Simulation summary

r²SCAN predicts that a Zn atom (neighbours O at 1.96, 2.00, 2.01 and 2.02 Å; nearest metal Zn at 2.87 Å; 3.45 Å from the defect) at an O vacancy holding one H (charge 0; as H on metal; the missing O was bonded to 2 In and 1 Zn; nearest metals In at 2.1 Å, Zn at 2.5 Å, In at 2.5 Å, Zn at 2.6 Å and Zn at 3.7 Å) in amorphous InGaZnO<sub>4</sub> with a low mass density of 4.75 g cm⁻³ (remark: not checked against measurements; a learned potential made the glass; the isotropic part lacks core polarization; this form is never the stable one in HSE06) has a ⁶⁷Zn Fermi contact coupling constant of 10.5 MHz, a ⁶⁷Zn hyperfine tensor eigenvalue closest to zero of 9.8 MHz, an intermediate-magnitude principal value of the ⁶⁷Zn hyperfine tensor of 10.0 MHz and a ⁶⁷Zn HFC tensor principal value of greatest magnitude of 11.8 MHz.